Calculated properties

At the TASK on r2SCAN geometries level, 4H-SiC (space group P6₃mc) in which P replaces 6.25% of the C atoms (3.0×10²¹ cm⁻³) (r2SCAN cell dimensions of the dopant-free crystal, periodic neutral dopants, h site 4-fold coordinated by Si, local point group 3m, spin-orbit effects excluded) (remark: not checked against measurements; another form is close in energy, and other methods may prefer it; its carriers are neither clearly free nor bound; the conduction band edge is ill-defined) shows a shift on doping of the fourth-lowest level into which the conduction band edge splits of 0.216 eV and a spectral weight of the fourth-lowest level into which the conduction band edge splits of 11 %. According to DFT (r2SCAN), 4H-SiC (space group P6₃mc) in which Sn replaces 6.25% of the C atoms (3.0×10²¹ cm⁻³) (r2SCAN cell dimensions of the dopant-free crystal, periodic neutral dopants, h site 4-fold coordinated by Si, local point group 3m, spin-orbit effects excluded) (remark: not checked against measurements; another form is close in energy, and other methods may prefer it; the doped cell is a semimetal; the conduction band edge is ill-defined) has a shift on doping of the fourth-lowest level into which the conduction band edge splits of 0.498 eV and a spectral weight of the fourth-lowest level into which the conduction band edge splits of 29 %. According to HSE06 on r2SCAN geometries, 4H-SiC (space group P6₃mc) in which Ge replaces 2.08% of the C atoms (1.0×10²¹ cm⁻³) (r2SCAN cell dimensions of the dopant-free crystal, periodic neutral dopants, k site 4-fold coordinated by Si, local point group 3m, spin-orbit effects excluded) (remark: not checked against measurements; another form is close in energy, and other methods may prefer it) has a shift on doping of the fourth-lowest level into which the conduction band edge splits of 0.213 eV and a spectral weight of the fourth-lowest level into which the conduction band edge splits of 12 %. According to LAK on r2SCAN+rVV10 geometries, 2H-WS2 (P63/mmc) with Br on 1.56% of the S sites (5.7×10²⁰ cm⁻³) (bulk layered crystal, periodic array of neutral dopants, at the undoped r2SCAN+rVV10 lattice, no spin-orbit coupling) (remark: not checked against measurements; its carriers are neither clearly free nor bound; the conduction band edge is ill-defined) has a shift on doping of the fourth-lowest level into which the conduction band edge splits (majority spin) of 0.123 eV and a spectral weight of the fourth-lowest level into which the conduction band edge splits (majority spin) of 11 %. At the HSE06 on r2SCAN geometries level, 4H-SiC (space group P6₃mc) in which Te replaces 6.25% of the Si atoms (3.0×10²¹ cm⁻³) (dopants: neutral and periodic, site: quasi-cubic, neighbors: 4 C, lattice: undoped r2SCAN, site symmetry: m, SOC: off) (remark: not checked against measurements; its carriers are neither clearly free nor bound; the conduction band edge is ill-defined) shows a shift on doping of the fourth-lowest level into which the conduction band edge splits (majority spin) of 0.040 eV and a spectral weight of the fourth-lowest level into which the conduction band edge splits (majority spin) of 20 %.